Simulation summary

CH2NH* → CHNH* + H* on Mo(110) was studied in harmonic transition-state theory on optB88-vdW//rev-vdW-DF2 (remark: the same calculation in rev-vdW-DF2 missed its lab check on barriers), where its log10 of the forward rate constant in s⁻¹ at 200 °C equals 10.0, its log10 of the forward rate constant in s⁻¹ at 300 °C equals 10.6, its log10 of the forward rate constant in s⁻¹ at 400 °C equals 11.0, its common logarithm of the rate constant of the back reaction in s⁻¹ per site, at 300 °C and unit coverages equals 4.5 and its log₁₀ of the surface reaction probability per collision from the gas phase at 300 °C equals 0.0.
Within harmonic transition-state theory on rev-vdW-DF2, the MoSi2(10-11) surface reaction Si3H8* → SiH3SiHSiH3* + H* (hexagonal crystal structure, Si-terminated slab) (remark: this method missed its lab check on barriers; the saddle is mainly another motion than the bond's breaking) is found to have a log10 of the forward rate constant in s⁻¹ at 200 °C of 10.4, a log10 of the forward rate constant in s⁻¹ at 300 °C of 10.7, a log10 of the forward rate constant in s⁻¹ at 400 °C of 10.9, a common logarithm of the rate constant of the back reaction in s⁻¹ per site, at 300 °C and unit coverages of 1.4 and a log₁₀ of the surface reaction probability per collision from the gas phase at 300 °C of -1.3.
the reaction cyclo[C(C(C)(CH3))CCC(CH)CHCH]* → cyclo[C(C(C)(CH3))CCC(C)CHCH]* + H* on Ru(0001) was studied in harmonic transition-state theory on RPBE//rev-vdW-DF2, where its log10 of the forward rate constant in s⁻¹ at 200 °C equals 8.7, its log10 of the forward rate constant in s⁻¹ at 300 °C equals 9.6, its log10 of the forward rate constant in s⁻¹ at 400 °C equals 10.2 and its common logarithm of the rate constant of the back reaction in s⁻¹ per site, at 300 °C and unit coverages equals 8.1.
Within harmonic transition-state theory on optB88-vdW//rev-vdW-DF2, the reaction Si(CH3)3(N(C(CH3)(NCH(CH3)2))(CH(CH3)2))* → Si(CH3)2(N(C(CH3)(NCH(CH3)2))(CH(CH3)2))* + CH3* on Cu(111) (remark: the same calculation in rev-vdW-DF2 missed its lab check on barriers; the surface itself rearranges) is found to have a log10 of the forward rate constant in s⁻¹ at 200 °C of -11.7, a log10 of the forward rate constant in s⁻¹ at 300 °C of -7.8, a log10 of the forward rate constant in s⁻¹ at 400 °C of -5.0, a common logarithm of the rate constant of the back reaction in s⁻¹ per site, at 300 °C and unit coverages of -2.7 and a log₁₀ of the surface reaction probability per collision from the gas phase at 300 °C of -16.2.
Within harmonic transition-state theory on optB88-vdW//rev-vdW-DF2, the reaction Mo((CH3)3CN)2(NH)* → Mo((CH3)3CN)2* + NH* on Mo/N-terminated β-Mo2N(001) (remark: the same calculation in rev-vdW-DF2 missed its lab check on barriers) is found to have a log10 of the forward rate constant in s⁻¹ at 200 °C of 1.6, a log10 of the forward rate constant in s⁻¹ at 300 °C of 3.7 and a log10 of the forward rate constant in s⁻¹ at 400 °C of 5.1.
the reaction TiI2* → TiI* + I* on Al-terminated γ-TiAl(110) was studied in harmonic transition-state theory on RPBE//rev-vdW-DF2 (remark: may include the slab's own magnetism), where its log10 of the forward rate constant in s⁻¹ at 200 °C equals 3.4, its log10 of the forward rate constant in s⁻¹ at 300 °C equals 5.0 and its log10 of the forward rate constant in s⁻¹ at 400 °C equals 6.1.
Within harmonic transition-state theory on optB88-vdW//rev-vdW-DF2, AlH2Cl* → AlH2* + Cl* on Ir(111) (remark: the same calculation in rev-vdW-DF2 missed its lab check on barriers; a bond is so stretched that an adsorbate may be little more than its pieces; the barrier may be far too high, as the path may not begin at the reactant's lowest pose) is found to have a log10 of the forward rate constant in s⁻¹ at 200 °C of -1.0, a log10 of the forward rate constant in s⁻¹ at 300 °C of 1.4, a log10 of the forward rate constant in s⁻¹ at 400 °C of 3.0 and a common logarithm of the rate constant of the back reaction in s⁻¹ per site, at 300 °C and unit coverages of 11.0.
Within harmonic transition-state theory on rev-vdW-DF2, the surface reaction SiH2N(CH3)2_ads → N(CH3)2_ads + SiH2_ads on C54 TiSi2(111), Si termination (remark: this method missed its lab check on barriers) is found to have a log10 of the forward rate constant in s⁻¹ at 200 °C of 6.8, a log10 of the forward rate constant in s⁻¹ at 300 °C of 8.0, a log10 of the forward rate constant in s⁻¹ at 400 °C of 8.9 and a common logarithm of the rate constant of the back reaction in s⁻¹ per site, at 300 °C and unit coverages of 9.9.